* dipolar dissociation (DD) channel e⁻ + BCl(AsH3) → Cl⁻ + [B(AsH3)]⁺ + e⁻ (gas phase): PBE0-D3(BJ)//ωB97X-D3(BJ) (remark: not checked against measurements; the neutral has a lower form) thermodynamic threshold (T = 0 K) 8.28 eV
* gas-phase dissociative ionization e⁻ + Mo(O)EtCl → MoOCl⁺ + C2H5 + 2 e⁻: B2GP-PLYP-D3(BJ)//ωB97X-D3(BJ) (remark: not checked against measurements; a ground state's spin is unsure) thermodynamic threshold (T = 0 K) 10.94 eV
* dissociative electron ionisation of an isolated BF2Cl molecule giving neutral BFCl, F⁺ and 2 outgoing electrons: r2SCAN-D4//ωB97X-D3(BJ) (remark: not checked against measurements) thermodynamic threshold (T = 0 K) 24.57 eV
* gas-phase dissociative ionization e⁻ + TiMe → Ti⁺ + CH3 + 2 e⁻: CCSD(T)//ωB97X-D3(BJ) (remark: not checked against measurements) thermodynamic threshold (T = 0 K) 9.08 eV